Simulation summary

VCr2Mn (space group F-43m), (110) surface, 6.0 Å film
functional: PBEsol+DMFT
largest lasting moment of a d shell in the paramagnet: 4.182 μB
largest instantaneous moment of a d shell: 4.304 μB

Mn2Co3Al (space group Cmmm, No. 65), (0 1 0) surface, 5.9 Å thick film
functional: PBEsol+DMFT
largest lasting moment of a d shell in the paramagnet: 3.515 μB
largest instantaneous moment of a d shell: 3.677 μB

RuRh2Co (space group R-3m)
functional: PBEsol+DMFT
largest lasting moment of a d shell in the paramagnet: 0.863 μB
largest instantaneous moment of a d shell: 1.703 μB
mass enhancement of the quasiparticles: 1.760

Zr3Fe2Rh (space group P4/mmm)
functional: PBEsol+DMFT
largest lasting moment of a d shell in the paramagnet: 0.590 μB
largest instantaneous moment of a d shell: 1.794 μB

ordered Ta0.875Nb0.125C (space group P2/m, No. 10)
functional: PBEsol+DMFT
largest lasting moment of a d shell in the paramagnet: 0.062 μB
largest instantaneous moment of a d shell: 1.658 μB

Nb2RuIr3 (space group P2/m, No. 10)
functional: PBEsol+DMFT
largest lasting moment of a d shell in the paramagnet: 0.041 μB
largest instantaneous moment of a d shell: 1.698 μB
mass enhancement of the quasiparticles: 1.067

Hf3Cr2N5 (space group I4/mmm, No. 139)
functional: PBEsol+DMFT
largest lasting moment of a d shell in the paramagnet: 2.979 μB
largest instantaneous moment of a d shell: 3.266 μB

Cu3NiO4 (space group Fmmm, No. 69)
functional: PBEsol+DMFT
largest lasting moment of a d shell in the paramagnet: 1.788 μB
largest instantaneous moment of a d shell: 1.846 μB

Ca3Ir2Ge4 (space group C2/m, No. 12), substitutional Mn impurity at the Ir site, substituted fraction x = 1/8
functional: PBEsol+DMFT
largest lasting moment of a d shell in the paramagnet: 2.196 μB
largest instantaneous moment of a d shell: 2.775 μB

InCrFBr2 (space group P4/mmm, No. 123), neutral Cr-site vacancy, 30-site supercell
functional: PBEsol+DMFT
largest lasting moment of a d shell in the paramagnet: 3.823 μB
largest instantaneous moment of a d shell: 3.879 μB

Hf2Zr2MoC5 (space group R3m), neutral C vacancy (site 4 of 5), 30-atom cell
functional: PBEsol+DMFT
largest lasting moment of a d shell in the paramagnet: 0.093 μB
largest instantaneous moment of a d shell: 1.723 μB

SrCoNiP2 (space group I-4m2, No. 119)
functional: PBEsol+DMFT
largest lasting moment of a d shell in the paramagnet: 0.301 μB
largest instantaneous moment of a d shell: 1.411 μB

Fe5Ir6Ga (space group C2/m)
functional: PBEsol+DMFT
remark: not the ground state
largest lasting moment of a d shell in the paramagnet: 1.663 μB
largest instantaneous moment of a d shell: 2.313 μB
mass enhancement of the quasiparticles: 2.360

LaZrNi8B2 (space group P6/mmm, No. 191)
functional: PBEsol+DMFT
largest lasting moment of a d shell in the paramagnet: 0.113 μB
largest instantaneous moment of a d shell: 1.043 μB

SrAgVTe3 (space group P21/m)
functional: PBEsol+DMFT
largest lasting moment of a d shell in the paramagnet: 2.424 μB
largest instantaneous moment of a d shell: 2.773 μB

Ti3SiO (space group Cmcm), (110) surface, 6.0 Å film
functional: PBEsol+DMFT
largest lasting moment of a d shell in the paramagnet: 0.353 μB
largest instantaneous moment of a d shell: 1.655 μB
mass enhancement of the quasiparticles: 1.281

CuBC4N4 (space group P-43m, No. 215)
functional: PBEsol+DMFT
largest lasting moment of a d shell in the paramagnet: 0.002 μB
largest instantaneous moment of a d shell: 0.322 μB

HgCoC4N4Se4 (space group P1, No. 1)
functional: PBEsol+DMFT
largest lasting moment of a d shell in the paramagnet: 2.745 μB
largest instantaneous moment of a d shell: 2.808 μB

ZrV2Te6 (space group C2/m, No. 12), atomically thin sheet, 2 layers thick
functional: PBEsol+DMFT
largest lasting moment of a d shell in the paramagnet: 1.424 μB
largest instantaneous moment of a d shell: 2.259 μB
mass enhancement of the quasiparticles: 2.370

Mn4FeAl5 (space group P4/mmm, No. 123), (1 1 0) surface, 7.9 Å thick film
functional: PBEsol+DMFT
largest lasting moment of a d shell in the paramagnet: 2.844 μB
largest instantaneous moment of a d shell: 3.140 μB

VMnGaC (space group P-3m1, No. 164), neutral N interstitial, 32-site supercell
functional: PBEsol+DMFT
largest lasting moment of a d shell in the paramagnet: 1.849 μB
largest instantaneous moment of a d shell: 2.534 μB

HfTiFe2Ir2Ga2 (space group P-4m2, No. 115), substitutional Si impurity at the Ga site (site 1 of 2), substituted fraction x = 1/8
functional: PBEsol+DMFT
largest lasting moment of a d shell in the paramagnet: 0.353 μB
largest instantaneous moment of a d shell: 1.713 μB

quaternary Heusler MnRhCoSn, (1 1 0) surface, 4.3 Å thick film
functional: PBEsol+DMFT
largest lasting moment of a d shell in the paramagnet: 3.882 μB
largest instantaneous moment of a d shell: 3.986 μB

La3CrAl3Ge2 (space group P-62m, No. 189), (10-10) surface, 18.6 Å thick film
functional: PBEsol+DMFT
largest lasting moment of a d shell in the paramagnet: 3.637 μB
largest instantaneous moment of a d shell: 3.845 μB